First-principles data

With r²SCAN+U, we obtain for UCrF₆ (#12) a hole effective mass at 6° from the normal to the bc plane of 2.1 m_0, a mh* (∥ b) of 23 m_0 and a hole effective mass at 6° from the c axis of 28 m_0.
With r²SCAN+rVV10, we obtain for TlZnRuCl6 (P312) a mh (∥ ab) of 6.4 m_0.
Calculations on In₃YSe₆ (#11) with r²SCAN+rVV10 yield a mh* (∥ b) of 0.72 m_0, a hole effective mass at 8 degrees from the direction perpendicular to the ab plane of 0.97 m_0 and an effective hole mass along a direction 8° from the a axis of 4.4 m_0.
With DFT (r2SCAN), we obtain for Ti₆Bi₇LaO₂₄ (#1) a hole effective mass at 3° from the b axis of 2.5 m_0 and an effective hole mass along a direction 3° from the a axis of 13 m_0.
Calculations on Cd₂MgAs₂ (#164) with DFT (r2SCAN) yield a mh (∥ ab) of 0.71 m_0 and a hole effective mass along the c axis of 0.38 m_0.
Calculations on HgCu₂SiTe₂S₂ (#5) with DFT (r2SCAN) yield a hole effective mass at 23 degrees from the direction perpendicular to the ab plane of 0.18 m_0, a mh* (∥ b) of 0.55 m_0 and a hole effective mass at 3° from [101̄] of 2.5 m_0.
Calculations on Ag₃K₂CsP₂ (#166) with r²SCAN+rVV10 yield a mh (∥ ab) of 0.47 m_0 and a hole effective mass along the c axis of 1.1 m_0.
With r²SCAN+rVV10, we obtain for P2TeO6F2 (P-3) a mh (∥ ab) of 4.4 m_0 and a hole effective mass along the c axis of 2.4 m_0.
Calculations on CuAuNb2S4 (P-3m1) with DFT (r2SCAN) yield a mh (∥ ab) of 0.44 m_0 and a hole effective mass along the c axis of 16 m_0.
Calculations on Mg₃PN (#11) with DFT (r2SCAN) yield a hole effective mass along the c axis of 0.63 m_0, a mh* (∥ b) of 1.1 m_0 and an effective hole mass mh along the reciprocal axis a* of 6.2 m_0.
With DFT (r2SCAN), we obtain for AgNO3 (R-3c) a mh (∥ ab) of 3.0 m_0 and a hole effective mass along the c axis of 3.4 m_0.
With DFT (r2SCAN), we obtain for Ag₃PO₄ (#31) a mh* (∥ b) of 1.7 m_0, a m*h,a of 6.9 m_0 and a hole effective mass along the c axis of 18 m_0.
With r²SCAN+rVV10, we obtain for Th₂CBr₃ (#12) a mh* (∥ b) of 0.58 m_0.
Calculations on Sc₂Se₃ (#12) with DFT (r2SCAN) yield a hole effective mass mh* normal to the (001) plane of 0.51 m_0, a m*h,a of 0.58 m_0 and a mh* (∥ b) of 0.62 m_0.
With r²SCAN+rVV10, we obtain for Hg₇P₄Br₆ (#14) an effective hole mass along a direction 12° from the a axis of 1.7 m_0, a mh* (∥ b) of 2.6 m_0 and a hole effective mass at 12 degrees from the direction perpendicular to the ab plane of 3.6 m_0.
With r²SCAN+U, we obtain for GaFe₈Zn₃O₁₆ (#6) a m*h,a of 1.8 m_0 and a mh* (∥ b) of 3.2 m_0.